First-principles data

Tl-site Pb (Pb_{Tl}) in Sr2TlSbO6 (#148) (1-in-4 replacement) was studied in PBEsol+D3(BJ) (remark: doubtful: it includes the strain energy of another functional's geometry), where its ΔE_sub equals -0.4 eV.
The (11-20) face of FeCoPt (#187) (film thickness 10.2 Å) was studied in SCAN+rVV10, where its net magnetic moment μ equals 1.8 μ_B/atom.
MgAg2TeSe4 (Imma) was studied in PET-OMat-S (machine-learned potential), where its K_0 equals 60 GPa.
Neutral antisite S on the Sn sublattice (S_{Sn}) (next to 2 S and 4 Te) in Sn3Ge3STe5 (#1) (24-atom supercell) was studied in PBEsol, where its average outward relaxation of the first-neighbor shell around the defect equals 0.101 Å and its maximum host-atom displacement equals 0.370 Å.
Within HSE06, γ-PdCl2 is found to have a calculated minimum direct band gap of 2.389 eV and a hole effective mass m_h* harmonically averaged over directions of 1.528 m₀.
A sheet of Ti3Te2 (I4/mmm) (2 layers) was studied in vdW-DF2, where its average DOS within approximately ±0.2 eV of the Fermi level equals 1.068 states/eV per atom.
Within LDA, a neutral Al-on-N antisite (site 1 of 2) in Ti5Al2N3 (R-3m) (40-atom cell) is found to have an average DOS within approximately ±0.4 eV of the Fermi level of 0.464 states/eV per atom.
The (100) face of Nb2CuSi2 (#71) (film thickness 5.5 Å) was studied in r2SCAN+SOC, where its work function equals 4.5 eV.
A neutral O interstitial defect (O_{i}) in Pt3Pd3GeSi2 (#143) (pure-element reservoirs, 27-atom supercell) was studied in r2SCAN, where its energy of formation equals 0.2 eV.
W-site Re (Re_{W}) in ZnWO4 (#13) (1-in-4 replacement) was studied in optB86b-vdW, where its total spin magnetic moment of the cell equals 0.999 μ_B and its largest local magnetic moment (spin contribution) equals 0.628 μ_B.
Ga-site Sn (Sn_{Ga}) (site 6 of 6) in Ga3PAsSb (#6) (1-in-12 replacement) was studied in HSE06, where its calculated largest E_g near the Fermi energy equals 0.462 eV and its calculated gap between the highest occupied and lowest unoccupied levels equals 0.000 eV.
Rh-site Ru (Ru_{Rh}) in ScRhCu2 (#123) (1-in-8 replacement) was studied in HSE06, where its ΔE_sub equals 0.9 eV.
A (110) slab of CaScZnGa (thickness of about 7 Å, with substitution of the outermost Ca by Mg) was studied in PBEsol, where its average DOS within approximately ±0.2 eV of the Fermi level equals 0.588 states/eV per atom.
Cd2ZnS2Te (#44) was studied in MACE-MPA-0 (machine-learned potential), where its mean atomic volume equals 27 Å³ per atom.
The (110) face of FeRhPd (#129) (film thickness 5.7 Å) was studied in HSE12, where its net magnetic moment μ equals 1.7 μ_B/atom.
Within LDA, Cl-site Se (Se_{Cl}) in CsICl6 (#166) (1-in-24 replacement) is found to have a calculated largest E_g near the Fermi energy of 1.391 eV and a calculated gap between the highest occupied and lowest unoccupied levels of 0.000 eV.
Within optB88-vdW, ZrTaNb2 (#123) is found to have an elastic constant C33 of 187.7 GPa, an elastic constant C44 of 23.26 GPa and a VRH Poisson's ratio of 0.410.
A neutral native Au interstitial (Au_{i}) in Mg3Au12In (#123) (pure-element reservoirs, 32-atom supercell) was studied in r2SCAN, where its energy of formation equals 2.3 eV.
The (100) face of SrSnS2F (#129) (film thickness 5.8 Å) was studied in PBEsol, where its average DOS within approximately ±0.2 eV of the Fermi level equals 0.360 states/eV per atom.
The (010) face of PdNi3 (#12) (film thickness 7.7 Å) was studied in HSE06 (remark: doubtful: the cells may be in different spin or electronic states, so their differences needn't come from the stated change), where its average DOS within approximately ±0.2 eV of the Fermi level equals 0.207 states/eV per atom, its spin polarisation near the Fermi level equals -19.29 % and its largest local magnetic moment (spin contribution) equals 1.163 μ_B.
Within HLE17, a (111) film of Cu2P (about 12 Å thick, with Pd for the outermost Cu) is found to have an average DOS within approximately ±0.2 eV of the Fermi level of 0.514 states/eV per atom.
A freestanding sheet of BiSbSe2Te (#160) (thickness of 2 layers) was studied in r2SCAN+D3(BJ), where its effective mass of electrons equals 0.11 m₀.
Within vdW-DF3-opt2, the (110) face of Ba4Sr3Ca2 (#12) (film thickness 12.5 Å) (remark: doubtful) is found to have an average DOS within approximately ±0.2 eV of the Fermi level of 1.418 states/eV per atom.
Within PBEsol, LaRuFeP2 (I-4m2) is found to have a ΔH_f of -1.1 eV per atom.